First-principles data

We ran rVV10 on a freestanding sheet of MnSeF [P3m1] (2L) (remark: doubtful) and found that its WF is 5.26 eV.
We ran HISS on Mo substituting for Cr in C40 CrSi2 [P6222] (1 in 9) and found that its theoretical max. energy gap near EF is 1.708 eV and its theoretical electronic gap between occupied and empty levels is 1.708 eV. In the lab, undoped CrSi2 (P6222) shows a band gap of 0.3 eV (approximate).
When a (110) slab of HgEu [Pm3̄m] (5.4 Å slab) is calculated with PBEsol+SOC, the theoretical Eg is 0.00 eV.
When a film with its surfaces parallel to the (100) planes of CuAgW (thickness ≈ 11 Å, Au substituted for the outermost Ag) is calculated with BEEF-vdW, the density of states N(E) averaged over approximately EF ± 0.2 eV is 0.624 states/eV per atom.
We ran GGA-PBEsol on Sc5RhAu4 [P4/mmm] (remark: without LO-TO splitting) and found that its top zone-centre optical mode is 272 cm⁻¹.
When a Si_Ge× center in Si₃C₂Ge [Pmn2₁] (periodic cell with 24 atoms) is calculated with optB86b-vdW, the density of states N(E) averaged over approximately EF ± 0.4 eV is 0.120 states/eV per atom.
When a Te_Se center in HgPd₅Se [P4/mmm] (on 1 of 4 sublattice sites) is calculated with PBEsol+DMFT, the largest long-lived d-shell local moment in the paramagnetic state is 0.022 μB and the largest instantaneous d-shell magnetic moment is 0.675 μB.
We ran GGA-PBEsol on Li substituting for Ag in Sr2AgGa3Al4 [P-4m2] (1 in 4) and found that its ΔE_sub is 0.27 eV.